Simulation summary

* Co6WV in P-6m2, No. 187: r2SCAN + spin-orbit coupling tungsten orbital moment m_orb for S ∥ c 0.000 μ_B, mL(W) with spins along the a direction 0.009 μ_B
* Gd2O2Se in P-3m1: r2SCAN + spin-orbit coupling mL(Gd) with spins along the a direction 0.016 μ_B, orbital magnetic moment of gadolinium with spins along [0.50 1 0.95] 0.016 μ_B
* MnTi6Te2 in P-62m, No. 189: r2SCAN + spin-orbit coupling manganese orbital moment m_orb for S ∥ c 0.007 μ_B, mL(Mn) with spins along the a direction 0.007 μ_B
* GaFeMn in Pnma, No. 62: r2SCAN + spin-orbit coupling mL(Mn) with spins along the a direction 0.016 μ_B, mL(Fe) with spins along the a direction 0.044 μ_B, mL(Ga) with spins along the a direction 0.001 μ_B, manganese orbital moment m_orb for S ∥ c 0.013 μ_B, iron orbital moment m_orb for S ∥ c 0.045 μ_B, gallium orbital moment m_orb for S ∥ c -0.003 μ_B
* Ti8CoNi3 in P4/mmm: r2SCAN + spin-orbit coupling cobalt orbital moment m_orb for S ∥ c 0.040 μ_B
* IrYLaO6 in P-31c, No. 163: r2SCAN + spin-orbit coupling m_orb(Ir) for M ∥ [102] -0.031 μ_B, m_orb(O) for M ∥ [102] 0.010 μ_B, m_orb(Ir) for M ∥ [120] -0.026 μ_B, m_orb(O) for M ∥ [120] 0.011 μ_B
* RuCa3NaO6 in R-3c, No. 167: r2SCAN + spin-orbit coupling ruthenium orbital moment m_orb for S ∥ c -0.013 μ_B, mL(Ru) with spins along the a direction -0.010 μ_B
* Pt9VHf2 in P4/mmm, No. 123: r2SCAN + spin-orbit coupling vanadium orbital moment m_orb for S ∥ c 0.037 μ_B, mL(V) with spins along the a direction 0.014 μ_B
* Rh2FeTa in P4/mmm, No. 123: r2SCAN + spin-orbit coupling rhodium orbital moment m_orb for S ∥ c 0.008 μ_B, mL(Fe) with spins along the a direction 0.050 μ_B, mL(Rh) with spins along the a direction 0.011 μ_B
* Ni10YSr in Pmmm, No. 47: r2SCAN + spin-orbit coupling mL(Y) with spins along the a direction -0.005 μ_B, orbital magnetic moment of yttrium with spins along the b axis -0.004 μ_B
* Ti2CrNi9 in P4/mmm: r2SCAN + spin-orbit coupling chromium orbital moment m_orb for S ∥ c 0.002 μ_B, mL(Cr) with spins along the a direction 0.003 μ_B
* RbZnCrCl6 in P312: r2SCAN + spin-orbit coupling chromium orbital moment m_orb for S ∥ c -0.016 μ_B, m_orb(Cr) for M ∥ [1 −1 0] -0.017 μ_B
* Zn2Pt2Mn in Cmmm, No. 65: r2SCAN + spin-orbit coupling mL(Mn) with spins along the a direction 0.031 μ_B, orbital magnetic moment of manganese with spins along the b axis 0.030 μ_B
* RhNi3 in C2/m, No. 12: r2SCAN + spin-orbit coupling orbital magnetic moment of rhodium with spins along [0.21 0 1] 0.052 μ_B, orbital magnetic moment of rhodium with spins along [1 0 −0.45] 0.053 μ_B
* Co4PtAl5 in P4/mmm: r2SCAN + spin-orbit coupling orbital magnetic moment of platinum with spins along the b axis 0.014 μ_B, mL(Pt) with spins along the a direction 0.026 μ_B
* BaMn2Ge2 in I4/mmm: r2SCAN + spin-orbit coupling manganese orbital moment m_orb for S ∥ c 0.010 μ_B, mL(Mn) with spins along the a direction 0.007 μ_B
* CuPt6Co5 in Cmmm, No. 65: r2SCAN + spin-orbit coupling orbital magnetic moment of copper with spins along the b axis -0.006 μ_B, copper orbital moment m_orb for S ∥ c 0.000 μ_B
* CoFeY2Si2 in P-4m2, No. 115: r2SCAN + spin-orbit coupling iron orbital moment m_orb for S ∥ c 0.031 μ_B, cobalt orbital moment m_orb for S ∥ c 0.048 μ_B, mL(Fe) with spins along the a direction 0.042 μ_B, mL(Co) with spins along the a direction 0.041 μ_B
* FeH6P3O12 in R-3c, No. 167: r2SCAN + spin-orbit coupling iron orbital moment m_orb for S ∥ c 0.012 μ_B, mL(Fe) with spins along the a direction 0.014 μ_B
* FeBiSrBaO6 in F-43m, No. 216: r2SCAN + spin-orbit coupling iron orbital moment m_orb for S ∥ c 0.016 μ_B
* NbFe2B in Cmcm: r2SCAN + spin-orbit coupling mL(Fe) with spins along the a direction 0.048 μ_B, mL(B) with spins along the a direction -0.003 μ_B, iron orbital moment m_orb for S ∥ c 0.047 μ_B, boron orbital moment m_orb for S ∥ c -0.001 μ_B
* Ti4Mn3Ru in Pmmm: r2SCAN + spin-orbit coupling orbital magnetic moment of ruthenium with spins along the b axis 0.011 μ_B
* CsYMnSe3 in Cmcm: r2SCAN + spin-orbit coupling orbital magnetic moment of manganese with spins along [0.04 1 0] 0.020 μ_B, m_orb(Mn) for M ∥ [1 0 0] 0.018 μ_B
* Al3Ru2Co in P4/mmm, No. 123: r2SCAN + spin-orbit coupling mL(Co) with spins along the a direction 0.033 μ_B, cobalt orbital moment m_orb for S ∥ c 0.037 μ_B
* Ag3FeAs2O8 in C2/m, No. 12: r2SCAN + spin-orbit coupling orbital magnetic moment of iron with spins along [−0.08 0.01 1] 0.017 μ_B, orbital magnetic moment of iron with spins along [1 −0.48 0.20] 0.017 μ_B
* Co2RhAl3 in P4/mmm: r2SCAN + spin-orbit coupling cobalt orbital moment m_orb for S ∥ c 0.019 μ_B, mL(Co) with spins along the a direction 0.021 μ_B
* Ni2MnY2 in Immm, No. 71: r2SCAN + spin-orbit coupling orbital magnetic moment of yttrium with spins along [0 −0.15 1] -0.005 μ_B, orbital magnetic moment of manganese with spins along [0 −0.15 1] 0.013 μ_B, orbital magnetic moment of nickel with spins along [0 −0.15 1] 0.026 μ_B, orbital magnetic moment of yttrium with spins along [0 1 0.07] -0.001 μ_B, orbital magnetic moment of manganese with spins along [0 1 0.07] 0.011 μ_B, orbital magnetic moment of nickel with spins along [0 1 0.07] 0.023 μ_B
* Co5Fe6Mn in Cmmm, No. 65: r2SCAN + spin-orbit coupling manganese orbital moment m_orb for S ∥ c 0.016 μ_B, mL(Mn) with spins along the a direction 0.016 μ_B
* VLi2O2F in C2/m, No. 12: r2SCAN + spin-orbit coupling orbital magnetic moment of vanadium with spins along [1 0 0.42] -0.030 μ_B
* IrFe3Ti2 in P63/mmc, No. 194: r2SCAN + spin-orbit coupling titanium orbital moment m_orb for S ∥ c -0.076 μ_B, iridium orbital moment m_orb for S ∥ c 0.095 μ_B, mL(Ti) with spins along the a direction -0.064 μ_B, mL(Ir) with spins along the a direction 0.027 μ_B
* Mn3NiO8 in R-3m, No. 166: r2SCAN + spin-orbit coupling manganese orbital moment m_orb for S ∥ c -0.012 μ_B
* Sc4MnZn3 in P4/mmm: r2SCAN + spin-orbit coupling manganese orbital moment m_orb for S ∥ c 0.013 μ_B, mL(Mn) with spins along the a direction 0.013 μ_B